Calculated properties

Compound, System, Theory, Remark, Result
gaseous Mn(SiH3)(CO)4, name: tetracarbonyl(silyl)manganese, G0W0@ωB97X-D3(BJ)//ωB97X-D3(BJ), not checked against measurements, "binding energy of the occupied level numbered 13 from the HOMO, degenerate sets counted once 19.8 eV; binding energy of the occupied level numbered 14 from the HOMO, degenerate sets counted once 35.0 eV"
gaseous CCl2I, name: dichloroiodomethyl radical, G0W0@ωB97X-D3(BJ)//ωB97X-D3(BJ), not checked against measurements, "binding energy of the occupied level numbered 13 from the HOMO, degenerate sets counted once 22.7 eV; binding energy of the occupied level numbered 14 from the HOMO, degenerate sets counted once 26.1 eV; binding energy of the occupied level numbered 15 from the HOMO, degenerate sets counted once 28.3 eV"